DFT-PBE run on Li2Mg2Te3 (lithium magnesium telluride) (space group Immm) finished: calculated Eg^dir = 1.43 eV
DFT-HSE06 run on LiBrF6 (space group Fm-3m) finished: calculated Eg^dir = 5.32 eV
r2SCAN+U run on KLiNi2O4 (potassium lithium nickel oxide) (space group C2/m) finished: calculated Eg^dir = 0.91 eV
HSE06+D3 run on PbMg2I6 (space group P-3m1) finished: calculated Eg^dir = 3.49 eV, volumetric mass density = 5.42 g cm⁻³, energy relative to competing phases = 20 meV atom⁻¹